With optB88-vdW//r2SCAN+rVV10, we obtain for the reaction [C2H3O2]* + AlMe3 → Me* + [C2H3O2]AlMe2 (AlMe3 = trimethylaluminium) at a full inhibitor layer of acetic acid (bound by AcOH + OH* → C2H3O2* + H2O; 3.4 per nm²), less one molecule per cell, on amorphous SiO₂ with 4.1×10¹⁴ OH/cm² (1.45 nm² supercell) (remark: not checked against measurements; from a constrained structure, not a true saddle; one patch of a glass that a learned potential made; the slab has a lower form) a transition-state energy (relative to the separated reactants) of -0.06 eV and an activation barrier (from the adsorbed state) of 1.08 eV.
With rev-vdW-DF2//r2SCAN+rVV10, we obtain for the reaction [C4H10N]H* + Ru(EtCp)2 → [C4H10N]Ru(EtCp)* + EtCpH (Ru(EtCp)2 = bis(ethylcyclopentadienyl)ruthenium) at a full inhibitor layer of butylamine (bound by BuNH2 → C4H11N*; 1.7 per nm²), less one molecule per cell, on amorphous Si3N4 with 4.3 NH2 and 4.3 NH per nm² (1.16 nm² cell) (remark: not checked against measurements; from a constrained structure, not a true saddle; its edge-sharing tetrahedra may be unusually reactive; one patch of a glass that a learned potential made; the slab has a lower form) a transition-state energy (relative to the separated reactants) of 3.87 eV and an activation barrier (from the adsorbed state) of 4.80 eV.
With rev-vdW-DF2//r2SCAN+rVV10, we obtain for the reaction RuCp2 → C10H9Ru* + H* (by C-H scission; RuCp2 = bis(cyclopentadienyl)ruthenium) at a full inhibitor layer of butanethiol (bound by BuSH → C4H9S* + ½ H2; 5.7 per nm²), less one molecule per cell, on bare ruthenium(0001) (1.57 nm² supercell) (remark: not checked against measurements; an unconfirmed saddle) a transition-state energy (relative to the separated reactants) of 0.97 eV, an activation barrier (from the adsorbed state) of 1.41 eV and a shift of the transition-state energy by the inhibitor (inhibited less uninhibited surface, each at its best site) of 2.69 eV.